Computed values

* PTe [I4/mmm]: DFT-PBEsol energy of formation 0.20 eV/atom